First-principles data

* ZB GaN containing 4.17% antimony (cation basis), relaxed lattice parameters and positions (zero stress), one Ga46Sb2N48 SQS, no configurational averaging: r2SCAN+rVV10 mean Bader charge of Ga 1.65 e, mean Bader charge of Sb 1.58 e, mean Bader charge of N -1.64 e
* Sc-doped wurtzite GaN with Sc on 50% of cation sites, (0001) layer biaxially strained by +3%, one Ga24Sc24N48 quasirandom cell, no configurational averaging: r2SCAN+rVV10 mean Bader charge of Ga 1.63 e, mean Bader charge of Sc 1.90 e, mean Bader charge of N -1.77 e
* Sr-Ti co-doped wurtzite GaN with 4.17% Sr and 4.17% Ti on the cation sites, relaxed lattice parameters and positions (zero stress), one Ga44Sr2Ti2N48 SQS, no configurational averaging: r2SCAN+rVV10 mean Bader charge of Ga 1.66 e, mean Bader charge of Sr 1.44 e, mean Bader charge of Ti 2.04 e, mean Bader charge of N -1.66 e
* wurtzite GaN with Be on 16.7% of the cation sites and Zr on 16.7% of the cation sites, stress-free, one quasi-random Ga32Be8Zr8N48 cell: r2SCAN+rVV10 mean Bader charge of Ga 1.64 e, mean Bader charge of Be 1.73 e, mean Bader charge of Zr 2.30 e, mean Bader charge of N -1.76 e
* In-doped wurtzite GaN with In on 16.7% of cation sites, (0001) layer biaxially strained by -3%, one Ga40In8N48 quasirandom cell, no configurational averaging: r2SCAN+rVV10 mean Bader charge of Ga 1.67 e, mean Bader charge of In 1.58 e, mean Bader charge of N -1.66 e
* La-doped wurtzite GaN with La on 33.3% of cation sites, (0001) layer biaxially strained by -3%, one Ga32La16N48 quasirandom cell, no configurational averaging: r2SCAN+rVV10 mean Bader charge of Ga 1.59 e, mean Bader charge of La 1.83 e, mean Bader charge of N -1.67 e
* Zn-Sn co-doped wurtzite GaN with 4.17% Zn and 4.17% Sn on the cation sites, relaxed lattice parameters and positions (zero stress), one Ga44Zn2Sn2N48 SQS, no configurational averaging: r2SCAN+rVV10 mean Bader charge of Ga 1.67 e, mean Bader charge of Zn 1.11 e, mean Bader charge of Sn 2.05 e, mean Bader charge of N -1.66 e
* Ga- and V-codoped o-Hf0.5Zr0.5O2 (Pca2₁), Ga at 9.38% and V at 9.38% of the cation sublattice, relaxed lattice parameters and positions (zero stress), one Hf13Zr13Ga3V3O64 SQS, no configurational averaging: r2SCAN+rVV10 mean Bader charge of Ga 2.01 e, mean Bader charge of Hf 2.73 e, mean Bader charge of Zr 2.69 e, mean Bader charge of V 2.36 e, mean Bader charge of O -1.30 e